Calculated properties

Ba₂SiTe₄ in P2₁/m, #11, CB electrons by HSE06 with spin–orbit coupling -> Seebeck coefficient S at T = 900 K and doping concentration 1e+18 cm⁻³ -639 μV K⁻¹, Seebeck coefficient S at T = 900 K and doping concentration 1e+19 cm⁻³ -441 μV K⁻¹, Seebeck coefficient S at T = 900 K and doping concentration 1e+20 cm⁻³ -246 μV K⁻¹, Seebeck coefficient S at T = 900 K and doping concentration 1e+21 cm⁻³ -82 μV K⁻¹
trigonal lanthanum fluoride, p-type carriers by HSE06 with spin–orbit coupling -> Seebeck coefficient S at T = 900 K and doping concentration 1e+18 cm⁻³ 809 μV K⁻¹, Seebeck coefficient S at T = 900 K and doping concentration 1e+19 cm⁻³ 611 μV K⁻¹, Seebeck coefficient S at T = 900 K and doping concentration 1e+20 cm⁻³ 413 μV K⁻¹, Seebeck coefficient S at T = 900 K and doping concentration 1e+21 cm⁻³ 224 μV K⁻¹
AgScCr2O8 in I-4m2, holes by HSE06 with spin–orbit coupling -> Seebeck coefficient S at T = 900 K and doping concentration 1e+18 cm⁻³ 750 μV K⁻¹, Seebeck coefficient S at T = 900 K and doping concentration 1e+19 cm⁻³ 552 μV K⁻¹, Seebeck coefficient S at T = 900 K and doping concentration 1e+20 cm⁻³ 354 μV K⁻¹, Seebeck coefficient S at T = 900 K and doping concentration 1e+21 cm⁻³ 160 μV K⁻¹
ScRhF₆ in R3̄, #148, CB electrons by r2SCAN with spin–orbit coupling -> Seebeck coefficient S at T = 900 K and doping concentration 1e+18 cm⁻³ -836 μV K⁻¹, Seebeck coefficient S at T = 900 K and doping concentration 1e+19 cm⁻³ -638 μV K⁻¹, Seebeck coefficient S at T = 900 K and doping concentration 1e+20 cm⁻³ -439 μV K⁻¹, Seebeck coefficient S at T = 900 K and doping concentration 1e+21 cm⁻³ -240 μV K⁻¹